Computed values

Crystal; Case; Theory; Remark; Infrared intensity (per cell, field normal to the surface) [km/mol]
SiO2(101) (α-cristobalite, 4.9 single silanols/nm²); band of the Hf-O stretch of O bonded to Hf and Y (one mode per cell) at the reacting site after the step Y-O-H* + HfCl4 → Y-O-HfCl3* + HCl (earlier: YCp3 binds at O-H and loses Cp as CpH, then H2O replaces the grafted group's Cp with OH, releasing CpH (twice)), cell area 1.6 nm²; DFT-PBEsol; "not checked against measurements; another conformer than in r2SCAN+rVV10; one OH had gained or lost an atom beforehand, which the equation doesn't show; the product may have lower forms"; 71